Simulation summary

BeMgSe$_{2}$ (I$\bar{4}$2d)
functional: G0W0 with spin-orbit coupling
calculated band gap: 4.43 eV